DFT results

Mg2Zn2S2SeTe in P1, -1% biaxial strain in the (001) plane by PET-OMat-S (machine-learned potential) → cell volume per atom 25 Å3/atom
InGaAlP3 in #8, uniaxial strain ∥ [010]: -4.5%, transverse dimensions constant by PBE (remark: without LO-TO splitting) → maximum zone-center phonon frequency (no LO-TO splitting) 438 cm-1